cesium calcium iodide Cs2CaI4 (space group I4/mmm); r2SCAN; theoretical bandgap energy: 4.19 eV
cobalt nickel germanide Co2NiGe3 (space group Cmmm); r2SCAN; average volume per atom: 13.6 Å^3/atom
cesium rubidium telluride Cs3RbTe (space group Pm-3m); r²SCAN+rVV10; magnetization M: 0.00 μB/atom
zinc beryllium telluride Zn3BeTe4 (space group P-43m); the study of doping limits (r²SCAN+rVV10, against HSE06's band edges); n-type doping limit below the CBM: 1.06 eV; p-type Fermi level limit above E_v: -0.69 eV
lithium actinium silver oxide LiAc2AgO4 (space group P21), (10-2) slab; r2SCAN; specific surface energy: 0.86 J/m^2
intermetallic NdPt4In (space group F-43m); r2SCAN; density: 15.39 g/cm³; E_hull (compound itself excluded from the hull): -10 meV per atom; total DOS at the Fermi energy: 0.54 per eV per atom
MgZnSnIrSbO8 (space group P21), (100) slab, slab: large; the study of adsorption in HSE06 (starting from r²SCAN's structures); HSE06 adsorption energy of OH: 1.36 eV
Mg34SiTe36 (space group P-4m2), (111) slab; r²SCAN+rVV10 (remark: may be polar); specific surface energy: 0.54 J/m^2
RbZr4Cl5 (space group P2/c); r²SCAN+rVV10; average volume per atom: 24.9 Å^3/atom
samarium cadmium palladium oxide Sm2CdPdO6 (space group P21/c); HSE06 (remark: 4f levels left out); theoretical bandgap energy: 2.99 eV
zirconium cobalt silicide Zr3Co4Si4 (space group Immm); r2SCAN (remark: the magnetic order is undecided); largest atomic magnetic moment: 0.99 μ_B; μ_0M_s: 0.14 T; magnitude of the spin polarization at the Fermi level: 22 %; energy by which FM order is favored over the best competing order: 2 meV per magnetic atom
Zn8Be8Ge16PN31 (space group P1); B3LYP; magnetization M: 0.00 μB/atom